DFT results

When a Ga atom (bonded to 4 O at 1.81 to 1.92 Å) in amorphous Ga₂O₃ (non-defective cell, melt-quench realization 3) is calculated with r²SCAN with semicore states (remark: such values missed their lab check; a learned potential made the glass), the ⁷¹Ga quadrupolar coupling constant C_Q is -20.9 MHz.
We ran LAK on r²SCAN geometries on an O atom (of a hydroxyl; neighbours Zn at 1.99 Å (which has 4 O), Zn at 2.04 Å (5 O), Zn at 2.14 Å (5 O); H at 0.984 Å; 0.98 Å from the defect) at interstitial H (charge +1; as a hydroxyl; nearest metals Zn at 2.3 Å, Zn at 2.4 Å, Zn at 2.4 Å, Zn at 2.6 Å and Zn at 2.7 Å) in amorphous In-Ga-Zn oxide (In:Ga:Zn = 1:1:4) (remark: such values missed their lab check; a learned potential made the glass; includes a lasting rearrangement of the glass) and found that its ¹⁷O quadrupole coupling constant (C_Q) is -5.73 MHz and its EFG tensor asymmetry is 0.23.
We ran r²SCAN-D4//ωB97X-D3(BJ) on the gas-phase dissociative electron attachment e⁻ + In(iPr)2 → In(iPr)⁻ + iPr (remark: not checked against measurements) and found that its thermochemical onset at 0 K is 0.30 eV.
We ran transition-state theory with Eckart tunneling on r²SCAN-D4//ωB97X-D3(BJ) on the addition reaction MoO₂I₂ + H₂ → MoH(O)(OH)I₂ in the gas phase (remark: not checked against measurements; may be far slower at low pressure) and found that its log10(k_∞/cm³ molecule⁻¹ s⁻¹) at 100 °C is -34.5, its log10(k_∞/cm³ molecule⁻¹ s⁻¹) at 200 °C is -30.0, its log10(k_∞/cm³ molecule⁻¹ s⁻¹) at 300 °C is -26.9 and its log10(k_∞/cm³ molecule⁻¹ s⁻¹) at 400 °C is -24.7.
We ran a mean-field microkinetic model on RPBE//rev-vdW-DF2 (worse than guessing on published processes) on thermal ALD of Mo on Mo(110) from Mo(acac)3, then N2H4 (doses: 10 Pa for 2 s then 100 Pa for 10 s, with 5 s purges, acac: acetylacetonate) (remark: this model missed its lab check; the precursor already loosens a ligand as it lands; the model has no sink for the precursor's carbon, so any that stays limits growth; saturation is unsure, as dense layers rebuild the surface; no growth of Mo, with solid C favoured; that may be false, as this functional puts deposition too far uphill) and found that its net Mo deposition per ALD cycle at 300 °C is 0.00 atoms/nm².
When Li (lithium) (Fm-3m) (structure optimized with r2SCAN) is calculated with r²SCAN + Boltzmann transport with a constant mean free path (remark: not checked against measurements), the three-axis average of the transverse orbital MR at a field-mean free path product of 100 T nm is 0.023 %, the three-axis average of the transverse orbital MR at a field-mean free path product of 1000 T nm is 0.72 %, the ordinary (orbital) longitudinal magnetoresistance averaged over three axes at a field–mean-free-path product of 100 T nm is 0.032 % and the ordinary (orbital) longitudinal magnetoresistance averaged over three axes at a field–mean-free-path product of 1000 T nm is 0.89 %.
We ran PBE0-D3(BJ)//ωB97X-D3(BJ) on the reaction CoF(CO)(g) → Co(CO)(g) + F(g) (remark: not checked against measurements) and found that its ΔE_diss(0 K) is 5.49 eV.
When AlN (wurtzite), Ga content 16.7% and La content 16.7% of cation sites (zero pressure, one Al₃₂Ga₈La₈N₄₈ SQS) is calculated with DFT (LDA) (remark: the same calculation in HSE06 missed its lab check), the theoretical VBM–CBM gap (counting any defect levels) is 2.09 eV.